an O vacancy near the interface of amorphous La2O3 on amorphous SiO2, 3.1 Å into the amorphous La2O3 from interface 1 by HSE06 (remark: one site in one model; the glass itself may hold the carrier; a lower structure may be missing; this method missed its lab check) -> ε(+2/+1) − E_VBM, a-La₂O₃ 3.81 eV
hydrogen interstitial near the heterointerface of an amorphous La₂O₃ film on amorphous HfO₂, 2.6 Å into the amorphous HfO2 from interface 1, bonded to 1 O at charge +1, bonded to 1 Hf + 2 La at charge -1 by HSE06 (remark: one site in one model; not converged with the cell's size; its depth differs with its charge; this method missed its lab check) -> ε(+1/-1) − E_VBM, a-La₂O₃ 2.88 eV, conduction band minimum of amorphous La₂O₃ minus the (+1/-1) charge transition level 1.85 eV, ε(+1/-1) − E_VBM, a-HfO₂ 3.55 eV, conduction band minimum of amorphous HfO₂ minus the (+1/-1) charge transition level 2.00 eV